Simulation summary

* HgAg2SiS4 [I-42m, no. 121]: PBEsol bulk modulus B 68 GPa
* Ni3Cu2Pt [C2/m, no. 12]: HSE06 (remark: doubtful) E_mix (ref. NiPt and NiCu, both R-3m) -109.8 meV per atom
* LiRh2NiC [P4/mmm, no. 123]: HSE06 bulk modulus B 199 GPa
* Ag2HgSnS3Se [Cm, no. 8], uniaxial strain ε = +1% along [010]: r2SCAN+SOC V/N 25.5 Å3/atom